Calculated properties

Q: What does DFT (PBEsol) give for ideal beta-cristobalite GeO2 in Fd-3m (-2% biaxial strain in the (110) plane)?
A: The mean in-plane stress (negative in compression) is -3.341 GPa.